DFT results

| Formula | Case | Method | Remark | Result |
|---|---|---|---|---|
| amorphous In-Ga-Zn oxide (In:Ga:Zn = 4:1:1) | In atom (bonded to 6 O; 3.84 Å from the defect) at an O vacancy holding one H (charge -1; as H on metal; the missing O was bonded to 3 In and 1 Zn; nearest metals Zn at 1.6 Å, In at 2.1 Å, In at 2.2 Å, In at 3.6 Å and In at 3.7 Å) | r2SCAN meta-GGA | not checked against measurements; a learned potential made the glass; it may ionize in a larger cell; metals trap two of the electrons, and in HSE06 such forms are almost never as stable as charge +1; includes a lasting rearrangement of the glass; without the cell's charged background, about 0.2 eV higher per unit of positive charge; with the core hole its sign may differ | initial-state ΔBE(In 1s) vs. the In mean in the defect-free film -0.10 eV; initial-state ΔBE(In 1s) vs. the same atom without the defect 0.13 eV |
| Mg interstitial in a-Ru50Ta50 | relaxed from the largest voids, mean over sites | PBEsol on r²SCAN geometries | not checked against measurements; a learned potential made the glass | E_sol (ref. bulk Mg) 0.91 eV |
| free-standing (101) slab of tetragonal (P42/nmc) ZrO2 with 5 cation layers | indexed on a 3.6 × 3.6 × 5.2 Å cell, with 4 H2O taken up on each face per 45 Å² cell | r²SCAN+rVV10 | this method missed its lab check | surface formation energy (mean of both faces, relative to the crystal and free H2O at 0 K) -0.29 J/m²; E_ads per H2O on the clean slab (negative if exothermic) -1.245 eV |
| gas-phase ligand exchange MoH2Cp2 + AlH3 → MoH3Cp + AlH2Cp | - | r²SCAN-D4//ωB97X-D3(BJ) | not checked against measurements | molar reaction enthalpy ΔrH at T = 298 K 226.2 kJ/mol |